DFT results

| Compound | Space group | Theory | Remark | Formation energy [eV/atom] |
|---|---|---|---|---|
| Sc2Pd4ZnIn intermetallic | R-3m | HSE | doubtful: it includes the strain energy of another functional's geometry | -0.98 |
| Ti3Sn | I4/mmm | r2SCAN-L | doubtful: it includes the strain energy of another functional's geometry | -0.27 |
| Fe3Ni3Pt8In2 intermetallic | Fmm2 | r²SCAN | - | -0.34 |
| rhodium gallium germanide (Rh2Ga2Ge) | P-3m1 | N12 | doubtful: it includes the strain energy of another functional's geometry | -0.58 |
| Ba3TaNbCrO9 | P3m1 | GGA-PBEsol | - | -2.90 |
| InGa2Se3 | C2/m | r2SCAN+rVV10 | doubtful: it includes the strain energy of another functional's geometry | -0.62 |
| SrMgPtGa2 intermetallic | Imm2 | GGA-PBEsol | - | -0.62 |
| Ru5Ir3AgCu intermetallic | P3m1 | PET-OMat-S (machine-learned potential) | - | 0.16 |